Simulation summary

formula; space group; functional; remark; result
Cr3 P2 Si1 Ta3; P6̄2m; the learned potential PET-OMATPES, at its own relaxed structure and not DFT's; -; "MLIP-relaxed volume 13.42 A^3/atom; formation energy of the structure optimised solely with a machine-learnt potential -0.657 eV/atom; ML-potential energy above competing phases at the potential's own optimised structure 12 meV/atom"
NaLiTiO3; C2; HSE06; -; ΔEf -2.62 eV/atom
ErCl3; R-3c; HSE06; 4f levels left out; calculated direct gap Eg^dir 6.36 eV
As2 Cu1 Li5; Pmma; r²SCAN+rVV10; -; magnetization M 0.00 μB/atom